Simulation summary

Ti at the coincidence interface of Cu(111) with Si-terminated 3C-SiC(111), one solute atom per 0.72 nm², matched at 13:9 surface cells, rotated by 13.9°, SiC strained by -1.4% and -1.4% by RPBE (remark: the same calculation in r2SCAN missed its lab check; an idealized interface, with no sites tried inside the SiC; the conductor would break within itself first) => Rice-Wang change in cleavage work per impurity atom (negative when embrittling), impurity left on the Cu side of the cleaved interface 0.71 eV
C at the Σ9 (114)[1-10] symmetric tilt grain boundary in fcc Cu, one solute atom per 1.08 nm² by r2SCAN (remark: only its sign was checked against measurements; the fracture surfaces are metastable) => change in Griffith work of interfacial separation per solute atom (Rice-Wang, negative if embrittling), solute at the energetically preferred site on either fracture surface -0.56 eV, change in ideal work of separation per area, solute in its most stable free-surface site on either side -0.08 J m-2
Cl substituting for Si at the (113) twin boundary in C54 TiSi2, one solute atom per 0.72 nm², with a the shortest axis and c the longest by RPBE (remark: not checked against measurements; the fracture surfaces are metastable) => change in Griffith work of interfacial separation per solute atom (Rice-Wang, negative if embrittling), solute at the energetically preferred site on either fracture surface -3.04 eV
S substituting for Ir at the Σ5 (310)[001] symmetric tilt grain boundary in CsCl-type IrAl, one solute atom per 0.85 nm² by PBEsol (remark: not checked against measurements; a lower, rearranged form isn't counted) => change in Griffith work of interfacial separation per solute atom (Rice-Wang, negative if embrittling), solute at the energetically preferred site on either fracture surface -1.76 eV